{"formula": "wurtzite GaN", "sg": "P63mc", "case": "Mn on Ga's site next to a vacancy of N, charge +3, spin 2, about Cs symmetry, nucleus: Ga with 4 N at 1.92 to 1.95 Å, 3.26 Å from the atom with the most spin, mean of 2 alike", "xc": "DD-PBE0 on HSE06 geometries", "remark": "the isotropic part lacks core polarization", "isotropic hf interaction constant a of ⁶⁹Ga [MHz]": 18.7, "⁶⁹Ga anisotropic hyperfine parameter b (A∥ = a + 2b) [MHz]": 1.42}